Computed values

An ordered monolayer of the carboxylic acid C9H18O2 (R-COOH → RCOO* + ½ H2, R = octyl) on clean niobium (110) surface (molecular coverage 3.72 nm⁻², 2 per periodic cell) was studied in r2SCAN+rVV10 on rev-vdW-DF2 geometries (remark: not checked against measurements), where its work function of the uncoated surface equals 4.67 eV.

Within r2SCAN ΔSCF on r2SCAN+rVV10 geometries, a Si atom (bonded to 4 O, and to O of the surface) of intact adsorbed Si(OEt)4 on bare monoclinic HfO2(-111) (coverage 0.76 per nm²) (remark: not checked against measurements) is found to have a core-level Si 2p3/2 binding-energy shift (relative to Si bonded to 4 O in gaseous Si(OEt)4) of 0.77 eV, an initial-state part of the Si 2p3/2 shift (relative to Si bonded to 4 O in gaseous Si(OEt)4) of 2.13 eV and a final-state (screening) part of the Si 2p3/2 shift (relative to Si bonded to 4 O in gaseous Si(OEt)4) of -1.36 eV.

A surface Co atom (bonded to 9 Co, and to Hf of the adsorbate; 0.2 Å below the adsorbate-free surface's top heavy atom) beside intact adsorbed HfI4 on bare Co(0001) surface (adsorption density 1.19 nm⁻²) was studied in r2SCAN on r2SCAN+rVV10 geometries, where its Bader charge of Co (ground state) equals -0.36 e, its Bader charge of Co (with the core hole, counting its charge) equals -0.38 e, its local spin moment of Co (ground state) equals 1.37 μB and its local spin moment of Co (with the core hole) equals 0.20 μB.

The band of the C-O stretch of CO bonded to W (the lower in wavenumber of 2 such; 2 modes per cell) at the reacting site before the step W(CO)5* → W(CO)4* + CO* (earlier: W(CO)6 dissociates at its bond to CO) on bare Ru(0001) (1.0 nm² cell) was studied in rev-vdW-DF2 (remark: such values missed their lab check in r2SCAN+rVV10), where its harmonic wavenumber (intensity-weighted mean) equals 1995 cm-1.